Calculated properties

1. RhAl5 (P4/mmm): rMS-RPBEl density of states within about 0.2 eV of the Fermi level 0.353 states/eV per atom